| crystal | symmetry | system | functional | remark | defect formation energy [eV] |
|---|---|---|---|---|---|
| NaMnO4 | P21/c | neutral Na vacancy, 24-atom cell, from the pure elements | DFT (LDA) | doubtful: it includes the strain energy of another functional's geometry | 5.68 |
| SnSb$_{11}$ | P3m1 | neutral missing Sn atom (v$_\text{Sn}$), 48-atom cell, Sb-rich | DFT-PBEsol | - | 1.43 |
| SrGeN$_2$ | P2$_1$/c | neutral Ge self-interstitial (Ge$_\text{i}$), 32-atom cell, from the pure elements | DFT (LDA) | doubtful: it includes the strain energy of another functional's geometry | 3.26 |
| Ge$_8$SSe$_6$Te | P1 | neutral interstitial Li atom (Li$_\text{i}$), 32-atom cell, from the pure elements | DFT-HSE06 | doubtful: it includes the strain energy of another functional's geometry | 0.09 |